DFT results

1. beta-trisilicon tetranitride, antimony incorporated on the silicon sublattice, N↑ − N↓ equivalent to 0 μB at q = +1 and 1 μB at q = 0: HISS (remark: one charge is never the lowest (negative U); such values missed their lab check) luminescence band width at 0 K for capture of an electron by the defect with charge +1 0.55 eV, PL FWHM (0 K, hole capture, initial charge 0) 0.63 eV